First-principles data

compound	symmetry	method	density of states within about 0.2 eV of the Fermi level [states/eV per atom]
Pd4GeSi	P-6m2	r²SCAN+rVV10	0.456